DFT results

Q: What does r2SCAN give for SnPd$_{4}$ScYGe (space group #123)?
A: The theoretical band gap is 0.0 eV.

Q: What does r²SCAN with independent particles and HSE06's gap give for Nb$_{3}$TiHf$_{2}$O$_{9}$N$_{3}$ (space group #4) (gap: HSE06, wavelength: 589, thickness: 500)?
A: The spread of the onset of absorption between polarisations is 0.07 eV, the absorption coefficient at 589 nm is 0.00 per μm, the limiting solar efficiency of a film 500 nm thick is 0.6 %, the electronic permittivity by independent particles is 6.33 and the Abbe number is 18.7.

Q: What does ensemble Monte Carlo (on r²SCAN's valleys corrected by HSE06) give for Zn$_{3}$P$_{2}$O$_{8}$ (space group #2) (bands: hse06, direction: fastest, kelvin: 600, field: 100, length: 50)?
A: The mean velocity of electrons over their first 50 nm at 100 kV/cm and 600 K is 0.19 10⁷ cm/s and the electron mobility along the field by Monte Carlo at 600 K is 20 cm²/(V s).

Q: What does HSE06 give for FeCsF$_{6}$ (space group #148) (wavelength: 193)?
A: The refractive index at 193 nm on HSE06's bands is 1.89 and the birefringence at 193 nm on HSE06's bands is 0.211.

Task: estimate the Boltzmann equation in r²SCAN+rVV10 result for VMg$_{3}$S$_{4}$ (space group #194) (remark: without scattering by spins).
Answer: mean lattice thermal conductivity in r2SCAN with dispersion forces at 300 K 8.4 W/(m K)

Task: estimate the r2SCAN result for GaCdHg$_{2}$Mg$_{4}$(301) (space group #140).
Answer: surface energy 0.7 J/m²

Q: What does r²SCAN+rVV10 give for SiAsH (space group #160)?
A: The formation energy is 0.0 eV per atom.

Task: estimate the G0W0 with spin-orbit coupling result for PdRb$_{2}$ (space group #225).
Answer: theoretical band gap 1.7 eV

Q: What does HSEsol give for Ir$_{2}$SiSb$_{2}$Te (space group #4)?
A: The theoretical band gap is 1.2 eV.

Task: estimate the r²SCAN+D4 result for HfO$_{4}$Se (space group #62).
Answer: shear modulus 41 GPa and Young's modulus 103 GPa

Q: What does r2SCAN give for MnGe3O8 (space group Cmmm) (temperature: 300) (remark: without scattering by spins)?
A: The lattice thermal conductivity in its best direction at 300 K by the Boltzmann equation in r2SCAN is 51.82 W/(m K), the mean lattice thermal conductivity with one isotope of each element at 300 K by the Boltzmann equation in r2SCAN is 41.85 W/(m K), the lattice thermal conductivity along a at 300 K by the Boltzmann equation in r2SCAN is 36.21 W/(m K), the lattice thermal conductivity along b at 300 K by the Boltzmann equation in r2SCAN is 32.32 W/(m K) and the lattice thermal conductivity along c at 300 K by the Boltzmann equation in r2SCAN is 51.82 W/(m K).

Task: estimate the PBEsol result for Rb$_{4}$Cs$_{2}$O (space group #142).
Answer: formation energy -0.4 eV per atom

Task: estimate the HSE06 result for ThBeAs2 (space group P21/c).
Answer: theoretical least direct gap 0.60 eV

Task: estimate the r2SCAN result for TcGe (space group #198) (spin-orbit: if heavy).
Answer: logarithmic mean energy of the phonons that couple in r2SCAN, with any correction for spin-orbit coupling 17.3 meV, London penetration depth without defects in r2SCAN, with any correction for spin-orbit coupling 85 nm, coherence length without defects in r2SCAN, with any correction for spin-orbit coupling 96 nm, spread of the superconducting gap over the Fermi surface in r2SCAN, with any correction for spin-orbit coupling 31 % and product of λ and the phonons' mean square energy in r2SCAN, with any correction for spin-orbit coupling 222 meV²

Q: What does r2SCAN give for TaInO$_{4}$ (space group #109)?
A: The shear modulus is 83 GPa and the Young's modulus is 219 GPa.

Q: What does r2SCAN give for ZnSc3N2 (space group P63/mmc)?
A: The largest atomic moment is 0.03 μB, the magnetisation is 0.02 T and the size of the spin polarisation at Fermi level is 27 %.